Calculated properties

DFT (PBEsol) run on layer-ordered yttrium-substituted ZrO₂ in the polar oIII phase (Pca2_1, 12.5 cat.% dopant filling consecutive cation planes in turn normal to a, compensated by V_O on 3.12% of the O sublattice), σ = 0, Zr₂₈Y₄O₆₂ cell, uniform +P → tetragonal → −P switching (remark: the polar phase is strongly distorted; includes an atom's hop to another site) finished: spontaneous polarisation along c, taken as half the switched charge = 31.5 μC/cm2
DLPNO-CCSD(T)/CBS//B3LYP-D4 plus ωB97M-V/SMD solvation run on aqueous-phase Si–N bond breaking by HF in silicon nitride modeled by the Si(NH₂)₂F-NHSiH₃ cluster, 2 extra explicit H2O, [etchant] = 1 M, associative pathway (remark: this method missed its lab check; the change with temperature is unreliable; probably overstates the barrier, as another protonated group would leave first; ωB97M-V's Si-N barriers are far below those from measured etch rates) finished: log10 k (Eyring, per bond, k in s⁻¹, 80 °C, 1 M etchant) = 2.7